First-principles data

We ran r²SCAN on B on Al's site next to Ge on Al's site in wurtzite AlN (P63mc) (charge +1, Cs symmetry, atom: the defect's B, with 4 N as neighbours) and found that its Einstein wavenumber ν̃_E in the stiffest direction with the remaining atoms held fixed is 667 cm⁻¹, its Einstein wavenumber along the intermediate principal axis (all other atoms fixed) is 643 cm⁻¹ and its lowest vibrational wavenumber from the single-atom partial Hessian (all other atoms frozen) is 543 cm⁻¹.

When the (N(O)–Sc(Hf)) defect complex in polar orthorhombic hafnia (Pca21, No. 29) (charge +1, at a 3-fold site of O, C1 symmetry, atom: the defect's N, with 1 O, 1 Sc and 1 Hf as neighbours) is calculated with r²SCAN, the Einstein wavenumber ν̃_E in the stiffest direction with the remaining atoms held fixed is 735 cm⁻¹, the Einstein wavenumber along the intermediate principal axis (all other atoms fixed) is 634 cm⁻¹ and the lowest vibrational wavenumber from the single-atom partial Hessian (all other atoms frozen) is 335 cm⁻¹.